Na2CrCl4 (P21/c) was studied in r²SCAN+U and HSE06, where its strongest IR peak position equals 276 cm⁻¹, its absolute infrared intensity of the most intense band equals 178 km/mol, its total integrated IR intensity equals 937 km/mol and its max. polar LO freq. equals 338 cm⁻¹.

Within r²SCAN, monoclinic AuGeAs (C2) (calculated at 600 K) is found to have a phononic part of the thermal conductivity of 9.2 W m-1 K-1, a lattice thermal conductivity κ_pure of isotopically pure material of 9.2 W m-1 K-1, a lattice thermal conductivity at a grain size of 100 nm of 4.9 W m-1 K-1, a thermal diffusivity of the lattice of 4.9 mm²/s, a constant-volume heat capacity of 1.87 MJ/(m³ K) and a heat-capacity-weighted anharmonic phonon linewidth as a percentage of frequency of 1.1.

Within r²SCAN, monoclinic SrTiGe2O7 (C2) (calculated at 300 K) is found to have a phonon frequency at which cumulative κ_lat reaches 50% of the total of 74 cm⁻¹ and a phonon frequency at which cumulative κ_lat reaches 90% of the total of 287 cm⁻¹.

Within r²SCAN, orthorhombic SrLaAl3O7 (Cmm2) is found to have a longitudinal piezoelectric e constant maximised over direction of 0.35 C/m2, a longitudinal piezoelectric d constant maximised over direction of 3.8 pC/N, a maximum shear piezoelectric coefficient d of 9.9 pC/N, a magnitude of the hydrostatic piezoelectric coefficient d_h of 0.9 pC/N, a max. longitudinal piezo voltage constant g of 38.0 mV m/N and a square of the maximum thickness-mode electromechanical coupling factor of 0.8 %.